| crystal | space group | case | method | remark | result |
|---|---|---|---|---|---|
| InZn2Mg3 | P4/mmm | (110)-oriented surface, t_film = 9.2 Å | MS-B86bl | - | workfunction 3.69 eV |
| RhCo | I41/amd | (110) surface, 7.7 Å film | DFT-PBEsol | - | magnetic moment per atom 1.12 μB/atom |
| GaRhTa4 | I422 | - | optB88-vdW | - | density of electronic states g(E) within roughly 0.4 eV on either side of the Fermi level 0.895 states/eV per atom |
| CuAgCa4N2 | Amm2 | - | PET-OMAD-S (machine-learned potential) | without LO-TO splitting | top zone-centre optical mode 459 1/cm |
| AuPt2Hf | P4/mmm | - | MACE-MPA-0 (machine-learned potential) | - | E_f -0.84 eV/atom |
| Nb2CrPt9 | P4/mmm | neutral Nb vacancy, 24-atom cell, from the pure elements | PET-OMat-S (machine-learned potential) | - | defect formation energy 2.31 eV |
| GaPd14Mn | P4/mmm | - | AM05 | - | density of electronic states g(E) within roughly 0.4 eV on either side of the Fermi level 1.212 states/eV per atom; DOS spin polarization near EF 3.45 %; maximum site-projected spin moment 3.795 μ_B |
| CV2 | P-3m1 | Se atom occupying a C lattice site (Se_C), 1/9 substitution | DFT-PBEsol | - | substitution energy E_sub 3.38 eV |